First-principles data

Q: What does r2SCAN give for NaTaSe2 (sodium tantalum selenide) in No. 194?
A: The energy cost of selenium loss to the elemental solid is 1.66 eV per Se atom and the mass of selenium liberated in step 1 relative to initial sample mass is 32.7 %.

Task: estimate the r2SCAN+rVV10 result for TlNbO4 (thallium niobium oxide) in No. 109.
Answer: rigidity modulus 41 GPa and elastic modulus (E) 114 GPa

Q: What does r2SCAN+rVV10 give for Ca1 Cl2 O5 Ta2 in No. 139?
A: The calculated density is 5.46 g cm⁻³, the E_hull (compound itself excluded from the hull) is 119 meV/atom and the energy of cohesion is 6.49 eV/atom.

Task: estimate the r2SCAN result for Cu1 I1 Mo2 Te2 in No. 187.
Answer: calculated density 5.38 g cm⁻³, E_hull (compound itself excluded from the hull) 69 meV/atom, energy of cohesion 3.72 eV/atom and electronic DOS g(EF) 0.50 per eV per atom

Q: What does r2SCAN give for LiHfIrAu in F-43m?
A: The E_f is -0.59 eV/atom.

Task: estimate the r2SCAN result for VTcB2 (vanadium technetium boride) in No. 109.
Answer: E_f -0.69 eV/atom

Task: estimate the PBE result for LiTlI4 in C2.
Answer: E_f -0.59 eV/atom

Q: What does r2SCAN give for double perovskite Y2CoMnO6?
A: The mean atomic volume is 10.9 Å³/atom.